{"compound": "LiBaAlF6", "space_group": "P312", "system": "(11-20) surface, 5.1 Å film", "method": "DFT (r2SCAN)", "ionization energy [eV]": 8.40}
{"compound": "ScFeIrRh", "space_group": "F-43m", "method": "DFT (r2SCAN)", "remark": "without LO-TO splitting", "highest zone-center phonon [cm⁻¹]": 278}
{"compound": "Zr4CuP", "space_group": "P4/mcc", "system": "neutral Cu vacancy defect, 24-atom supercell, referenced to the pure elements", "method": "hybrid DFT (HSE06)", "remark": "doubtful: it includes the strain energy of another functional's geometry", "formation energy [eV]": 1.24}
{"compound": "CaNiSb2", "space_group": "P4/nmm", "method": "DFT (r2SCAN)", "formation energy [eV per atom]": -0.61}
{"compound": "ScPt12Sn3", "space_group": "P4/mmm", "system": "neutral Sc-on-Sn antisite (site 1 of 2), 32-atom cell, from the pure elements", "method": "vdW-DF3-opt1", "remark": "doubtful: it includes the strain energy of another functional's geometry", "formation energy [eV]": -2.91}
{"compound": "Li2WO4-IV", "space_group": "C2/c", "system": "(100) surface, 9.8 Å film", "method": "DFT (PBEsol)", "electron affinity [eV]": 2.08}
{"compound": "VNbO4(010)", "space_group": "Pbcn", "system": "film thickness 5.7 Å", "method": "hybrid DFT (HSE06)", "largest spin moment on one atom [μB]": 1.538}
{"compound": "SnGe", "space_group": "Cm", "system": "P substitutional on Ge (site 4 of 4), substituted fraction x = 1/16", "method": "hybrid DFT (HSE06)", "density of states within about 0.4 eV of the Fermi level [states/eV per atom]": 0.154}
{"compound": "V2MoGe6(001)", "space_group": "C222", "system": "film thickness 13.2 Å", "method": "DFT (r2SCAN)", "remark": "doubtful: it includes the strain energy of another functional's geometry", "surface energy [J/m²]": 1.32}
{"compound": "InBi(101)", "space_group": "P4/nmm", "system": "film thickness 3.5 Å", "method": "DFT (r2SCAN)", "remark": "doubtful", "density of states within about 0.2 eV of the Fermi level [states/eV per atom]": 0.334}
{"compound": "TaP", "space_group": "I41md", "method": "HSEsol", "calculated gap between filled and empty levels [eV]": 0.115}
{"compound": "SrNi2Ge", "space_group": "P63/mmc", "system": "Ag substituting for Ni, 1 in 16", "method": "DFT (r2SCAN)", "density of states within about 0.4 eV of the Fermi level [states/eV per atom]": 0.564}